DFT results

Q: What does DFT (r2SCAN) give for Au2MgSrZn2 in No. 164?
A: The bulk resistivity at room temperature is 11 uOhm cm.

Task: estimate the DFT (r2SCAN) result for cubic Li3Sb ((001) plane strained biaxially by +3%).
Answer: ΔE vs. the undeformed cell 4.442 meV/atom and mean biaxial stress (tension positive) 1.315 GPa

Task: estimate the hybrid DFT (HSE06) result for CuLaO in No. 129.
Answer: E_f -1.9 eV/atom

Task: estimate the AM05 result for AcCuO6Te in No. 149.
Answer: net magnetic moment μ 0.2 Bohr magnetons per atom

Q: What does AM05 give for Ir3Nb2 in No. 71?
A: The D(E) averaged from about 0.2 eV below to about 0.2 eV above EF is 0.876 states/eV per atom.

Q: What does DFT (PBEsol) give for C5Si3W2 in No. 156 (remark: without LO-TO splitting)?
A: The maximum zone-center phonon frequency (no LO-TO splitting) is 798 cm-1.

Q: What does PBEsol+SOC give for Hf4InN2Sn in No. 187?
A: The D(E) averaged from about 0.2 eV below to about 0.2 eV above EF is 0.375 states/eV per atom.

Task: estimate the PBEsol+DMFT result for Ni2PdPt in No. 65.
Answer: computed energy band gap 0.0 eV

Task: estimate the DFT (PBEsol) result for AsBeNa in No. 187.
Answer: E_f -0.4 eV/atom

Task: estimate the DFT (PBEsol) result for CO2 in No. 5 ((001) plane strained biaxially by -2%).
Answer: ΔE vs. the undeformed cell 6.754 meV/atom and mean biaxial stress (tension positive) -5.998 GPa

Task: estimate the rVV10 result for Ca2Cl8GeSn in No. 2.
Answer: mean atomic volume 28 Å³ per atom

Task: estimate the MS-B86bl result for Cu4S4Zr in No. 121 (remark: doubtful: it includes the strain energy of another functional's geometry).
Answer: E_f -0.5 eV/atom